Calculations on monoclinic InZnCsBr₂Cl₄ (C2) with DFT (LDA) (remark: doubtful: it includes the strain energy of another functional's geometry) yield an enthalpy of mixing ΔH_mix from the P312 end members CsZnInCl₆ and CsZnInBr₆ of -1.948 meV/atom. Calculations on monoclinic InZnCsBr₄Cl₂ (C2) with B1WC (remark: doubtful: it includes the strain energy of another functional's geometry) yield an enthalpy of mixing ΔH_mix from the P312 end members CsZnInCl₆ and CsZnInBr₆ of 0.512 meV/atom.